Relaxed structures from a DFT study of HfCp(NMe2)3 adsorbed on Si(110), with one H on each top Si atom

They can include metastable forms and reference structures, such as a clean host or a free molecule. Learned potentials proposed many of the starting structures, and made any amorphous part.

A slab (C11H47HfN3Si60), relaxed in r2SCAN+rVV10 with the first 24 atoms held:
122
Lattice="11.531 0 0 0 10.8715 0 0 0 34" pbc="T T F"
H 0 0.874 5
H 3.844 0.874 5
H 7.687 0.874 5
H 1.922 3.203 5
H 5.766 3.203 5
H 9.609 3.203 5
H 0 6.309 5
H 3.844 6.309 5
H 7.687 6.309 5
H 1.922 8.639 5
H 5.766 8.639 5
H 9.609 8.639 5
Si 0 0 6.214
Si 3.844 0 6.214
Si 7.687 0 6.214
Si 1.922 4.077 6.214
Si 5.766 4.077 6.214
Si 9.609 4.077 6.214
Si 0 5.436 6.214
Si 3.844 5.436 6.214
Si 7.687 5.436 6.214
Si 1.922 9.513 6.214
Si 5.766 9.513 6.214
Si 9.609 9.513 6.214
Si 0 1.358 8.131
Si 3.843 1.36 8.129
Si 7.687 1.36 8.128
Si 1.921 2.718 8.129
Si 5.765 2.718 8.129
Si 9.61 2.717 8.126
Si 0 6.795 8.129
Si 3.843 6.794 8.13
Si 7.687 6.794 8.129
Si 1.922 8.154 8.128
Si 5.765 8.152 8.127
Si 9.609 8.153 8.127
Si 3.843 0.001 10.049
Si 5.765 4.078 10.048
Si 9.611 4.075 10.043
Si 0 5.436 10.048
Si 3.842 5.435 10.05
Si 7.688 5.434 10.048
Si 1.922 9.513 10.047
Si 5.764 9.512 10.045
Si 9.609 9.513 10.043
Si 7.686 10.87 10.046
Si 0 -0.001 10.053
Si 1.92 4.074 10.051
Si 0 1.348 11.982
Si 3.845 1.359 11.97
Si 7.684 1.357 11.966
Si 1.92 2.713 11.971
Si 5.765 2.72 11.968
Si 9.61 2.711 11.958
Si -0.001 6.797 11.967
Si 3.842 6.793 11.97
Si 7.687 6.797 11.966
Si 1.922 8.155 11.967
Si 5.764 8.154 11.963
Si 9.608 8.157 11.961
Si 1.92 4.082 13.881
Si 5.764 4.085 13.882
Si 9.606 4.085 13.857
Si 3.841 5.427 13.883
Si 7.686 5.428 13.875
Si 11.529 5.423 13.873
Si 1.929 9.518 13.881
Si 5.766 9.517 13.875
Si 9.602 9.521 13.873
Si -0.001 10.854 13.903
Si 3.847 10.864 13.881
Si 7.686 10.866 13.879
H 3.851 0.863 15.097
H 7.689 0.869 15.091
H 11.526 0.857 15.117
H 1.915 3.21 15.096
H 5.769 3.208 15.094
H 9.597 3.2 15.061
H 3.841 6.3 15.097
H 7.697 6.295 15.094
H 11.522 6.29 15.09
H 1.959 8.628 15.082
H 5.763 8.634 15.081
H 9.576 8.622 15.061
H 0.026 8.205 16.381
H 7.951 8.151 16.694
H 7.866 2.532 16.756
H 10.303 2.432 16.9
H 10.094 7.567 17.134
H 6.5 10.363 17.05
C 11.047 8.051 17.344
H 1.13 10.226 17.363
C 7.669 8.572 17.647
C 7.821 2.131 17.78
C 6.897 9.737 17.835
H 6.882 1.588 17.886
C 10.185 2.051 17.924
H 0.139 7.344 17.916
N 8.957 1.288 18.075
H 11.065 1.443 18.146
N 10.876 9.296 18.058
C 0.658 9.88 18.296
H 7.785 2.999 18.457
H 10.204 2.919 18.603
H 1.338 9.141 18.745
Hf 9.21 10.262 18.801
C 8.011 8.061 18.924
H 0.596 10.725 18.985
H 8.609 7.183 19.119
C 6.759 9.954 19.226
H 6.238 10.776 19.695
C 7.442 8.913 19.902
N 9.97 10.768 20.629
H 9.183 1.833 20.752
H 10.872 8.886 20.87
H 7.527 8.798 20.972
C 9.671 1.091 21.386
C 10.636 9.78 21.453
H 10.587 1.541 21.799
H 0.05 10.171 21.859
H 9.007 0.884 22.241
H 10.02 9.473 22.313

A slab (C11H47HfN3Si60), relaxed in r2SCAN+rVV10 with the first 24 atoms held:
122
Lattice="11.531 0 0 0 10.8715 0 0 0 34" pbc="T T F"
H 0 0.874 5
H 3.844 0.874 5
H 7.687 0.874 5
H 1.922 3.203 5
H 5.766 3.203 5
H 9.609 3.203 5
H 0 6.309 5
H 3.844 6.309 5
H 7.687 6.309 5
H 1.922 8.639 5
H 5.766 8.639 5
H 9.609 8.639 5
Si 0 0 6.214
Si 3.844 0 6.214
Si 7.687 0 6.214
Si 1.922 4.077 6.214
Si 5.766 4.077 6.214
Si 9.609 4.077 6.214
Si 0 5.436 6.214
Si 3.844 5.436 6.214
Si 7.687 5.436 6.214
Si 1.922 9.513 6.214
Si 5.766 9.513 6.214
Si 9.609 9.513 6.214
Si 0.002 1.358 8.13
Si 3.844 1.359 8.128
Si 7.688 1.358 8.129
Si 1.923 2.718 8.13
Si 5.766 2.717 8.126
Si 9.61 2.716 8.129
Si 0 6.796 8.126
Si 3.844 6.795 8.131
Si 7.689 6.797 8.127
Si 1.923 8.154 8.13
Si 5.766 8.154 8.13
Si 9.611 8.155 8.13
Si 3.843 0.001 10.048
Si 1.923 4.078 10.049
Si 5.766 4.079 10.041
Si 9.611 4.075 10.048
Si 0.001 5.435 10.041
Si 7.689 5.436 10.044
Si 7.688 10.87 10.049
Si 0.004 0.001 10.053
Si 3.845 5.438 10.053
Si 1.924 9.511 10.052
Si 5.765 9.513 10.05
Si 9.612 9.514 10.051
Si 0.006 1.362 11.973
Si 3.843 1.363 11.965
Si 7.686 1.358 11.968
Si 1.924 2.73 11.976
Si 5.767 2.721 11.959
Si 9.61 2.714 11.967
Si 0.001 6.79 11.96
Si 3.848 6.792 11.979
Si 7.69 6.794 11.963
Si 1.924 8.149 11.972
Si 5.768 8.154 11.971
Si 9.612 8.154 11.97
Si 1.93 4.095 13.896
Si 5.771 4.083 13.871
Si 9.609 4.079 13.878
Si 3.855 5.432 13.9
Si 7.694 5.427 13.872
Si 11.525 5.427 13.872
Si 1.923 9.517 13.884
Si 5.766 9.52 13.884
Si 9.611 9.522 13.883
Si 0.004 10.864 13.885
Si 3.844 10.862 13.872
Si 7.687 10.865 13.882
H 0.006 0.868 15.099
H 3.838 0.873 15.077
H 7.687 0.868 15.096
H 1.945 3.204 15.095
H 5.773 3.174 15.056
H 9.606 3.207 15.093
H 3.876 6.306 15.113
H 7.707 6.319 15.072
H 11.48 6.333 15.059
H 1.928 8.643 15.099
H 5.762 8.647 15.098
H 9.61 8.651 15.098
H 0.293 4.035 16.618
H 1.642 6.126 16.571
H 6.354 5.265 16.742
H 4.958 1.95 16.923
H 2.316 1.597 17.078
H 6.317 3.635 17.424
C 0.513 3.97 17.696
C 6.292 4.692 17.681
C 1.761 5.994 17.657
C 4.39 1.846 17.835
C 2.995 1.651 17.916
H 2.691 6.491 17.942
H 5.148 7.095 17.911
H 0.502 2.916 17.974
N 1.773 4.589 18.028
H 0.931 6.532 18.142
H 11.208 4.464 18.217
H 7.205 4.927 18.25
N 5.104 5.034 18.43
C 5.17 6.441 18.798
Hf 3.453 3.934 18.991
C 4.907 1.884 19.154
C 2.643 1.575 19.284
H 6.105 6.662 19.335
H 5.942 2.031 19.426
H 4.34 6.719 19.449
H 1.646 1.443 19.681
C 3.827 1.713 20.051
H 1.079 5.257 20.614
N 3.108 4.787 20.811
H 3.889 1.701 21.128
H 5.112 4.461 21.354
C 1.862 5.256 21.373
C 4.17 4.801 21.794
H 1.961 6.28 21.765
H 1.525 4.627 22.212
H 4.341 5.815 22.186
H 3.947 4.154 22.658
